First-principles data

r2SCAN predicts that Al<sub>5</sub>Tm<sub>3</sub>O<sub>12</sub> in Pm, monoclinic has a modulus of rigidity (G) of 103 GPa and a modulus of elasticity in tension of 262 GPa.

r2SCAN+U gives Mo<sub>7</sub>Al<sub>8</sub>FeO<sub>24</sub> in Cm, monoclinic a modulus of rigidity (G) of 63 GPa and a modulus of elasticity in tension of 163 GPa.

r2SCAN gives Al<sub>4</sub>Rh<sub>5</sub>Mo<sub>31</sub> in P4/nmm, tetragonal a modulus of rigidity (G) of 115 GPa and a modulus of elasticity in tension of 300 GPa.

r2SCAN gives Pt<sub>2</sub>Ta in Cmcm, orthorhombic a modulus of rigidity (G) of 85 GPa and a modulus of elasticity in tension of 231 GPa.

r2SCAN predicts that As<sub>7</sub>PO<sub>20</sub> in P1, triclinic has a modulus of rigidity (G) of 74 GPa and a modulus of elasticity in tension of 181 GPa.

r2SCAN predicts that Al<sub>8</sub>Th<sub>3</sub>Sr in Pmmn, orthorhombic has a modulus of rigidity (G) of 50 GPa and a modulus of elasticity in tension of 120 GPa.

r2SCAN+rVV10 predicts that Al<sub>2</sub>Hg<sub>3</sub>Mg<sub>2</sub>Li<sub>2</sub>S<sub>9</sub> in Cm, monoclinic has a modulus of rigidity (G) of 19 GPa and a modulus of elasticity in tension of 50 GPa.

r2SCAN gives Al<sub>3</sub>Be<sub>2</sub>PN<sub>6</sub> in P31m, trigonal a modulus of rigidity (G) of 137 GPa and a modulus of elasticity in tension of 337 GPa.

r2SCAN+rVV10 predicts that AlBeHgCuTe<sub>4</sub> in I-4, tetragonal has a modulus of rigidity (G) of 24 GPa and a modulus of elasticity in tension of 64 GPa.

r2SCAN+rVV10 predicts that CuInGeSe4 in I-4 has a modulus of rigidity (G) of 20 GPa and a modulus of elasticity in tension of 52 GPa.

r2SCAN+rVV10 predicts that FeSn<sub>2</sub>C<sub>6</sub>N<sub>6</sub> in P-3, trigonal has a modulus of rigidity (G) of 18 GPa and a modulus of elasticity in tension of 42 GPa.

r2SCAN+rVV10 gives MgIn4ON4 in Cmc21 a modulus of rigidity (G) of 52 GPa and a modulus of elasticity in tension of 139 GPa.

r2SCAN gives ZrAcO<sub>2</sub>N in Pnma, orthorhombic a modulus of rigidity (G) of 99 GPa and a modulus of elasticity in tension of 251 GPa.

r2SCAN+rVV10 gives ScCr6Te8 in P-3m1 a modulus of rigidity (G) of 29 GPa and a modulus of elasticity in tension of 76 GPa.

r2SCAN predicts that Ge<sub>2</sub>MoN<sub>4</sub> in P6<sub>3</sub>/mmc, hexagonal has a modulus of rigidity (G) of 71 GPa and a modulus of elasticity in tension of 171 GPa.

PBEsol gives Pd<sub>2</sub>Os<sub>2</sub>Hf<sub>3</sub> in I4/mmm, tetragonal a modulus of rigidity (G) of 93 GPa and a modulus of elasticity in tension of 243 GPa.

r2SCAN predicts that Ni<sub>2</sub>CoSi<sub>6</sub> in P-3m1, trigonal has a modulus of rigidity (G) of 89 GPa and a modulus of elasticity in tension of 229 GPa.

r2SCAN gives CaY2MgAl2Hf2O12 in I-42d a modulus of rigidity (G) of 81 GPa and a modulus of elasticity in tension of 205 GPa.

PBEsol gives VSr<sub>3</sub>LiO<sub>6</sub> in R-3c, rhombohedral a modulus of rigidity (G) of 57 GPa and a modulus of elasticity in tension of 145 GPa.

r2SCAN+rVV10 gives SrSeO3 in P21/m a modulus of rigidity (G) of 33 GPa and a modulus of elasticity in tension of 85 GPa.

r2SCAN predicts that AlNiP in F-43m, cubic has a modulus of rigidity (G) of 52 GPa and a modulus of elasticity in tension of 140 GPa.

r2SCAN+rVV10 predicts that Mo<sub>2</sub>BeLi<sub>2</sub>Si<sub>3</sub>N<sub>8</sub> in P6<sub>3</sub>/mmc, hexagonal has a modulus of rigidity (G) of 142 GPa and a modulus of elasticity in tension of 344 GPa.

r2SCAN+rVV10 gives InSeCl in P2<sub>1</sub>/c, monoclinic a modulus of rigidity (G) of 12 GPa and a modulus of elasticity in tension of 31 GPa.

r2SCAN predicts that Al<sub>2</sub>YLuO<sub>6</sub> in Pmn2<sub>1</sub>, orthorhombic has a modulus of rigidity (G) of 126 GPa and a modulus of elasticity in tension of 317 GPa.

r2SCAN+rVV10 gives Na2Sc3Te4 in P-3m1 a modulus of rigidity (G) of 14 GPa and a modulus of elasticity in tension of 35 GPa.

r2SCAN+rVV10 predicts that BiNaS<sub>2</sub> in C2/c, monoclinic has a modulus of rigidity (G) of 24 GPa and a modulus of elasticity in tension of 56 GPa.

r2SCAN gives RuThC<sub>2</sub> in P4<sub>1</sub>, tetragonal a modulus of rigidity (G) of 57 GPa and a modulus of elasticity in tension of 156 GPa.

r2SCAN predicts that RhPdCu2ZnAl3 in R3m has a modulus of rigidity (G) of 62 GPa and a modulus of elasticity in tension of 165 GPa.

r2SCAN gives Ra5BiSc2O7 in P4/mmm a modulus of rigidity (G) of 36 GPa and a modulus of elasticity in tension of 91 GPa.

r2SCAN predicts that BaNiO3 in P63/mmc has a modulus of rigidity (G) of 78 GPa and a modulus of elasticity in tension of 195 GPa.

PBEsol predicts that Ti3B4 in Immm has a modulus of rigidity (G) of 226 GPa and a modulus of elasticity in tension of 515 GPa.

r2SCAN+U predicts that LiTaB<sub>2</sub>O<sub>6</sub> in R-3, rhombohedral has a modulus of rigidity (G) of 45 GPa and a modulus of elasticity in tension of 111 GPa.